First-principles data

* Sr₂MgTeO₆ in C2/m: r2SCAN meta-GGA average volume per atom 12.4 A^3/atom
* MoPt in P4/mmm: MACE-MPA-0 (machine-learned potential) average volume per atom 15.4 A^3/atom
* In₈P₇As in P3m1: r²SCAN+D4 average volume per atom 25.8 A^3/atom
* Hg4SSeTe2 in R-3m, at 1.5 GPa: HSE06 hybrid DFT average volume per atom 24.5 A^3/atom
* Hf₂ZnN in R3̄m: mBEEF average volume per atom 15.1 A^3/atom
* Ru₂Ni in P6̄2m: MACE-MPA-0 (machine-learned potential) average volume per atom 13.0 A^3/atom
* Pb4SnSTe4 in R-3m, +1% biaxial strain in the (10-10) plane: HSE06 hybrid DFT average volume per atom 32.7 A^3/atom
* Ta₂GeC in P6₃/mmc: DFT (PBEsol) average volume per atom 13.9 A^3/atom